Calculations on LiAgReI<sub>6</sub> (space group R3) with MACE-MPA-0 (machine-learned potential) (remark: doubtful: it includes the strain energy of another functional's geometry) yield a heat of formation of -0.45 eV per atom.

With DFT (LDA), we obtain for a (11-20) slab of cobalt disilicide (CoSi<sub>2</sub>) (space group P-3m1) (film 4.2 angstroms in thickness) an electronic density of states near the Fermi level (within about 0.2 eV) of 1.019 states/eV per atom.

With PET-OMat-S (machine-learned potential), we obtain for a neutral V<sub>S</sub> center in CdZn<sub>2</sub>STe<sub>2</sub> (space group Cm) (36 atoms per supercell, pure elements as reference) an E<sub>f</sub> of 2.69 eV.

With DFT-PBE, we obtain for a neutral Zr vacancy (site 2 of 3) in Zr3NbN4 (space group I4/mmm) (32-atom cell) a mean outward NN displacement Δr around the defect of 0.036 angstrom and a maximum atomic displacement in the host lattice of 0.114 angstrom.